Ta4Pt4SiGe3 (Pm); r2SCAN; formation energy -0.5 eV per atom
Au3InBi2 (I4/mmm); HSE06 (remark: doubtful: it includes the strain energy of another functional's geometry); formation energy 0.0 eV per atom
Ir2SnGe (P-6m2), 1 + 1 superlattice; PET-OMat-S (machine-learned potential); formation energy -0.2 eV per atom
Hf2Ru2SiGe (P-6m2), 2 + 2 superlattice; MACE-MPA-0 (machine-learned potential); formation energy -0.6 eV per atom
Y6HfTiO2 (Pmma), 2 + 2 superlattice; PBEsol; formation energy -1.1 eV per atom
Sc4InGaS2 (P-6m2), 1 + 1 superlattice; HSE06 (remark: doubtful: it includes the strain energy of another functional's geometry); formation energy -1.3 eV per atom
CoAg2NiAl4 (Pmmm); MACE-MPA-0 (machine-learned potential); formation energy -0.3 eV per atom
LaAgO2 (P2/c); r2SCAN; formation energy -2.4 eV per atom